Computed values

Au2Ag3Pd3In2 (Pm) by PBE (remark: doubtful: it includes the strain energy of another functional's geometry) -> AuAg$_3$In–AuPd$_3$In mixing energy (R3m endmembers as reference) -24.88 meV per atom